{"compound": "hexagonal Ti3Ir2NiGa3", "space_group": "#189", "system": "(10-10) slab, thickness t = 18.4 Å", "method": "GGA-PBEsol", "surface energy γ [J/m2]": 2.6}
{"compound": "tetragonal TiCuAl4", "space_group": "#139", "system": "Ge_Al center, Ge doping level: 25%", "method": "HSE12s", "electronic density of states near the Fermi level (within about 0.4 eV) [states/eV per atom]": 0.329}
{"compound": "ε-FeSi", "system": "Cu_Fe center, 1 of 16 replaced", "method": "PET-OMat-S (machine-learned potential)", "substitution energy [eV]": 1.0}
{"compound": "Hf4GePN2", "space_group": "P-6m2", "method": "v2-sregTM", "electronic density of states near the Fermi level (within about 0.2 eV) [states/eV per atom]": 0.263}
{"compound": "Mo2RhNi", "space_group": "I4/mmm", "system": "(100) surface, 5.6 Å film", "method": "r²SCAN", "surface energy γ [J/m2]": 3.0}
{"compound": "delafossite CuInO2", "space_group": "#166", "system": "Au_In center, 1 of 7 replaced", "method": "r²SCAN", "computed width of the largest electronic gap close to EF [eV]": 0.603, "computed gap between the highest occupied and lowest unoccupied levels [eV]": 0.603}
{"compound": "orthorhombic AgAlS2", "space_group": "#33", "system": "Cl_S center (site 2 of 2), 1 of 16 replaced", "method": "HSE", "remark": "doubtful: it includes the strain energy of another functional's geometry", "substitution energy [eV]": 2.2}
{"compound": "RbLi2AcBi2", "space_group": "P-3m1", "system": "(11-20) surface, 7.3 Å film", "method": "r²SCAN", "ionisation energy [eV]": 3.5}
{"compound": "Mo2CrRuN4", "space_group": "P-3m1", "system": "C substituting for N (next to 3 Mo and 3 Ru), 1 in 16", "method": "HISS", "electronic density of states near the Fermi level (within about 0.4 eV) [states/eV per atom]": 0.162, "spin polarization ratio near the Fermi energy [%]": 9.26, "net spin magnetization integrated over the cell [μB]": 16.55, "maximum local spin moment [μB]": 3.125}
{"compound": "tetragonal MgAl2Se4", "space_group": "#121", "method": "TM", "computed bandgap energy [eV]": 2.4}
{"compound": "tetragonal CaMgYZn", "space_group": "#99", "system": "(1 1 0) slab, thickness t = 10.1 Å", "method": "DFT-LDA", "computed bandgap energy [eV]": 0.0}
{"compound": "hexagonal Cr4AuGaC2", "space_group": "#187", "method": "BEEF-vdW", "remark": "doubtful: the cells may be in different spin or electronic states, so their differences needn't come from the stated change", "electronic density of states near the Fermi level (within about 0.4 eV) [states/eV per atom]": 1.005}
{"compound": "monoclinic Mg2Pd3As2", "space_group": "#12", "system": "neutral Vac_As center, 28-atom host supercell, chemical potentials taken from the elemental phases", "method": "r²SCAN", "formation enthalpy [eV]": 1.3}
{"compound": "BaSn5Te6", "space_group": "C2/m", "method": "GGA-PBEsol", "volume [Å³ per atom]": 33}
{"compound": "V5S4", "space_group": "I4/m", "method": "r²SCAN+rVV10", "computed bandgap energy [eV]": 0.0}
{"compound": "Co2AgCu", "space_group": "I4/mmm", "system": "neutral Ag vacancy, 36-atom cell, from the pure elements", "method": "MACE-MPA-0 (machine-learned potential)", "formation enthalpy [eV]": 0.8}
{"compound": "Ga2AlSb3", "space_group": "P31m", "system": "Pb substituting for Al, 1 in 6", "method": "r²SCAN", "remark": "doubtful", "substitution energy [eV]": 1.3}
{"compound": "RaCrS2", "system": "(001) film, roughly 9 angstroms thick, using the ordered phase's crystallographic axes, outermost sulfur atoms replaced by tellurium", "method": "GGA-PBEsol", "electronic density of states near the Fermi level (within about 0.2 eV) [states/eV per atom]": 0.153, "spin polarization ratio near the Fermi energy [%]": 78.77, "maximum local spin moment [μB]": 3.367}
{"compound": "AgCu2Al", "space_group": "P4mm", "system": "neutral Ag-on-Cu antisite (8-fold site), 32-atom cell, from the pure elements", "method": "r²SCAN", "formation enthalpy [eV]": 0.6}
{"compound": "orthorhombic NbW2ReSe8", "space_group": "#44", "method": "rVV10", "computed width of the largest electronic gap close to EF [eV]": 0.676, "computed gap between the highest occupied and lowest unoccupied levels [eV]": 0.676}
{"compound": "hexagonal LaFI2", "space_group": "#194", "system": "sheet, 2-layer", "method": "BLYP+D3(BJ)", "ionisation energy [eV]": 6.1}
{"compound": "monoclinic ScCoTiSi2", "space_group": "#12", "system": "neutral Sc_Ti center, 30-atom host supercell, chemical potentials taken from the elemental phases", "method": "AM05", "remark": "doubtful: it includes the strain energy of another functional's geometry", "formation enthalpy [eV]": -0.2}
{"compound": "Sb6Se2Te7", "space_group": "Cm", "system": "neutral Sb vacancy (site 3 of 6), 45-atom cell, from the pure elements", "method": "PET-OMAD-S (machine-learned potential)", "remark": "doubtful: it includes the strain energy of another functional's geometry", "formation enthalpy [eV]": 1.4}
{"compound": "HfCoAl2", "space_group": "Cmcm", "system": "(001) surface, 16.5 Å film", "method": "r²SCAN", "electronic density of states near the Fermi level (within about 0.2 eV) [states/eV per atom]": 0.381}